Q: What does vdW-DF-C09 give for the (10-10) surface of manganese palladium sulfide (MnPdS2) (space group R-3m, rhombohedral) (t_film = 4.5 Å)?
A: The density of states within about 0.2 eV of the Fermi level is 0.615 states/eV per atom, the spin polarisation near the Fermi level is -5.91 % and the largest spin moment on one atom is 2.476 μB.

Q: What does r2SCAN+D3(BJ)-ATM give for the (010) surface of copper cadmium aluminum sulfide (CuCdAlS3) (space group Cm, monoclinic) (t_film = 7.6 Å)?
A: The ionization potential is 5.44 eV.

Task: estimate the DFT-r2SCAN result for substitutional Cr on the Ru site in L12 NbRu3 (1 in every 24 substituted).
Answer: density of states within about 0.4 eV of the Fermi level 1.028 states/eV per atom, spin polarisation near the Fermi level 0.35 % and largest spin moment on one atom 2.759 μB

Q: What does vdW-DF3-opt1 give for the (10-10) surface of cesium gold oxide (Cs3AuO) (space group P6_3/mmc, hexagonal) (t_film = 6.7 Å)?
A: The ionization potential is 3.17 eV.